Simulation summary

Within RPBE, S adatom on clean Cu(111) (surface coverage 1.14 /nm²) is found to have a shortest S_ads–Cu_surf bond distance of 2.24 Å.